Computed values

1. O-deficient site (V_O) with added S close to the a-Al₂O₃/a-InGaZnO₄ interface, 2.4 Å into the a-InGaZnO₄ from interface 1: HSE06 (remark: one site in one model; a metastable level; the glass itself may hold the carrier; includes a wider rearrangement of the stack; this method missed its lab check) E_t − E_v (+3/+2), a-InGaZnO₄ 0.59 eV
2. O vacancy near the amorphous HfO₂/amorphous InGaZnO₄ interface, 0.0 Å into the a-HfO₂ from interface 1: r2SCAN (remark: one site in one model; a metastable level in HSE06; includes a wider rearrangement of the stack; the same calculation in HSE06 missed its lab check) E_t − E_v (+1/0), a-InGaZnO₄ 0.97 eV
3. Al in place of Ga with additional F near the interface of amorphous SiO₂ atop amorphous InGaZnO₄ in model 2, 2.3 Å into the a-InGaZnO₄ from interface 1: HSE06 (remark: one site in one model; a metastable level; the glass itself may hold the carrier; the passivant doesn't stay bonded at the defect; includes a wider rearrangement of the stack; its depth differs with its charge; this method missed its lab check) E_t − E_v (+1/0), a-InGaZnO₄ 2.01 eV